Computed values

According to PBEsol, at 300 K with vibrations, Ti3NbCN3 (space group R3m) has a vibrationally corrected PBEsol equilibrium volume at 300 K of 9.86 Å3/atom. At the derived from a calculation of masses (PBEsol's bands fitted to HSE06's, with spin-orbit coupling) level, ZnGeSe2 (space group P3m1) shows a limited electron density-of-states effective mass (HSE06) of 0.39 mₑ. According to r²SCAN+rVV10, Ba2ZnO2Br2 (space group No. 12) has a density of 5.17 g cm⁻³, a decomposition energy (negative if stable) of 11 meV atom⁻¹ and an E_coh of 4.54 eV/atom. According to r²SCAN+rVV10, Ba3HfS5 (space group No. 123) has a calculated Kane energy at the minimum direct band gap of 0.00 eV.